Calculated properties

According to PBEsol, CuRh₃ [I4/mmm, tetragonal] has an average DOS within approximately ±0.2 eV of the Fermi level of 1.173 states/eV per atom, a ⟨v_F⟩ of 3.152 10⁵ m/s, a Hill shear modulus of 119.5 GPa, a Young's modulus (Voigt–Reuss–Hill average) of 311.0 GPa, a single-crystal elastic constant C11 of 368.0 GPa and a single-crystal elastic constant C12 of 213.5 GPa.
At the PET-MAD-S 1.6+D3(BJ) (machine-learned potential) level, KBeAs [P6̄m2, hexagonal] shows a volume of 22.1 Å3/atom.
At the WC level, Ti₃WPt₂ [P4/mmm, tetragonal] shows an average DOS within approximately ±0.2 eV of the Fermi level of 0.952 states/eV per atom.
At the r2SCAN level, TaSi₇C₂Ge₆ [Imm2, orthorhombic] shows a lowest zone-center optical phonon frequency (negative if imaginary) of -30.95 cm^-1.
At the r2SCAN level, NbAu2Zn3 [P4/mmm] shows a volume of 15.7 Å3/atom.
At the PBEsol level, SrMgGa4 [P-6m2] shows an average DOS within approximately ±0.2 eV of the Fermi level of 0.270 states/eV per atom, a Drude ħω_p (rms average over x, y and z) of 4.249 eV, a bare in-plane plasma frequency ω_p,ab of 4.690 eV, a Drude plasma energy ħω_p along the c axis of 3.188 eV, a ⟨ρλ⟩ (orientational average) of 20.90 10⁻¹⁶ Ω m² and a basal-plane ρλ of 17.54 10⁻¹⁶ Ω m².
According to HSE06+D3(BJ), V₂CAs₂ [C2/m, monoclinic] has a calculated electronic band gap of 0.00 eV.
At the PBEsol level, Pb3Mg2S3Se2 [R3m] shows a m_h* (harmonic average over directions) of 0.225 m₀, a Hill shear modulus of 31.53 GPa, a Young's modulus (Voigt–Reuss–Hill average) of 80.90 GPa, a single-crystal elastic constant C11 of 97.15 GPa and a single-crystal elastic constant C12 of 39.64 GPa.
At the HISS level, YMn₂Pb₂ [I4/mmm, tetragonal] (remark: not the ground state) shows a calculated electronic band gap of 0.00 eV.
According to HSE06, Sr₂Ir₂ZnCd₃ [Pm, monoclinic] has an E_form of -0.17 eV per atom.
At the r2SCAN level, Cd₃Mg₃S₂Se₄ [P3m1, trigonal] shows a crystal density of 4.145 g/cm^3, a mean nearest-neighbor separation of 2.557 Å, a lattice parameter a of 4.216 Å, a lattice constant c of 20.57 Å and an average of the 4 shortest interatomic distances from the Mg site of 2.560 Å.
According to r2SCAN+D3(BJ), HfZr₂S₂Se₄ [P3m1, trigonal] (pressurized to 3 GPa) has a lowest zone-center optical phonon frequency (negative if imaginary) of 29.12 cm^-1.
At the PBEsol+DMFT level, CoPdCu₂N [P4/mmm, tetragonal] ((001)-plane biaxial strain: -4.5%) (remark: doubtful: differences from other cells or methods may come from unequal k-meshes, smearings or other settings) shows a largest screened d-shell local moment in the paramagnetic phase of 1.434 μ_B and a largest unscreened (instantaneous) d-shell local moment of 1.734 μ_B.
At the SevenNet-0 (machine-learned potential) level, Ni₂AuAl [P4/mmm, tetragonal] (at the lattice parameters of Ni₂AuGa) (remark: without LO-TO splitting) shows a maximum zone-center phonon frequency (no LO-TO splitting) of 246 cm^-1.
At the r2SCAN level, HfTaPdSi₂ [Cm, monoclinic] shows a crystal density of 11.05 g/cm^3, a mean nearest-neighbor separation of 2.500 Å, an average distance from Hf to its 15 nearest neighbors of 3.010 Å and an average distance from Ta to its 15 nearest neighbors of 3.009 Å.
According to GAM, HfZrNi₄B₄ [Cmmm, orthorhombic] (applied [001]–[010] shear of +1.2%) has a calculated electronic band gap of 0.00 eV.
According to HSE06, CrB2 [R-3m] has a lowest zone-center optical phonon frequency (negative if imaginary) of 288.2 cm^-1.
According to PBEsol, LaZr3 [P-6m2] has an E_form of 0.10 eV per atom.
At the HSE06 level, rock salt CdS [Fm3̄m, cubic] (+1% equibiaxial strain in (110), other strain components zero) shows a calculated direct band gap of 2.596 eV, a strain energy per atom of 2.297 meV/atom and an average in-plane stress (tensile positive) of 1.774 GPa. In experiments on unstrained CdS (P63mc), the band gap is 2.4 eV (bulk).
According to SOGGA, Cd2Hg4STe5 [P3m1] (+1.5% uniaxial strain along [1-100], other dimensions held) has a lowest zone-center optical phonon frequency (negative if imaginary) of 14.48 cm^-1.
At the r2SCAN+D3(BJ) level, GeBiTe₂Se [C2, monoclinic] ((001)-plane biaxial strain: +0.5%) shows a volume of 32.5 Å3/atom.
According to PBEsol, InAlS₂ [Cc, monoclinic] has an incompressibility of 35 GPa.
At the PET-OMAD-S+D3(BJ) (machine-learned potential) level, zinc blende BeTe shows a volume of 21.3 Å3/atom.
According to PBEsol, Zr2InAl [P4/mmm] (remark: without LO-TO splitting) has a maximum zone-center phonon frequency (no LO-TO splitting) of 307 cm^-1.
According to r2SCAN, LaScO₂S [P4mm, tetragonal] has an E_form of -3.42 eV per atom.
At the OFR2 level, ZrAgGa [I4mm, tetragonal] shows an average DOS within approximately ±0.2 eV of the Fermi level of 0.400 states/eV per atom and a ⟨v_F⟩ of 5.232 10⁵ m/s.
At the SevenNet-0 (machine-learned potential) level, Cs₂RbMg₃H₉ [R3̄m, rhombohedral] (-2% [112̄0] uniaxial strain) shows a volume of 16.3 Å3/atom.
According to MACE-MPA-0 (machine-learned potential), ZnYGaSn [Pmmm, orthorhombic] (remark: without LO-TO splitting) has a maximum zone-center phonon frequency (no LO-TO splitting) of 173 cm^-1.
At the r2SCAN level, CdHfN₂ [I4̄2d, tetragonal] (at the lattice parameters of ZnHfN₂) (remark: without LO-TO splitting) shows a maximum zone-center phonon frequency (no LO-TO splitting) of 860 cm^-1.
According to HSE06, Cs2NaLiTe2 [P-4m2] has a calculated electronic band gap of 2.94 eV.
At the LDA level, KLiMg₂Bi₂ [P4mm, tetragonal] shows an E_form of -0.45 eV per atom.
According to r2SCAN, CsBrF₂ [Pnnm, orthorhombic] (pressurized to 4 GPa) has a lattice parameter a of 4.592 Å, a cell length b of 7.182 Å, a lattice constant c of 5.291 Å, a crystal density of 4.773 g/cm^3, a mean nearest-neighbor separation of 2.189 Å and a shortest bond length from F to its first coordination sphere of 1.965 Å.